First-principles data

MoAlSb (molybdenum aluminum antimonide) (I4mm), (100) face, 3.4 Å thick film
functional: PBEsol+DMFT
largest lasting moment of a d shell in the paramagnet: 0.754 μB
largest instantaneous moment of a d shell: 2.008 μB
mass enhancement of the quasiparticles: 1.591

tantalum digermanide (P3212), Mo-for-Ta substitution, 1/9 substitution
functional: PET-OMAD-S (machine-learned potential)
substitution energy: 0.38 eV

CsVCl6 (cesium vanadium chloride) (F-43m)
functional: r2SCAN meta-GGA
formation energy: -1.51 eV per atom

La2OS2, (010)-oriented slab, thickness: approx. 8 Å, indexing: ordered cell, substitution: Se for outermost S
functional: DFT (PBEsol)
mean distance to the nearest neighbour: 2.558 Å
height between the outermost atoms: 6.359 Å
distance from a replaced site to the nearest atom of the rest of the film: 2.875 Å